PET-OMAD-S (machine-learned potential) predicts that Zn₂Cd₂STe₃ (Pmm2, orthorhombic) has an atomic volume of 28.5 Å³ per atom. r2SCAN+D4 gives As2SSe2 (R-3m) a ΔH_f of -0.12 eV per atom. r2SCAN gives LaRa₂SbO₆ (R-3, rhombohedral) (+0.75% uniaxial strain parallel to [11-20]) a computed E_g^dir of 4.581 eV. HSE06 gives InCuAgSc (F-43m, cubic) (+2% equibiaxial strain in (001), other strain components zero) a computed band gap of 0.00 eV.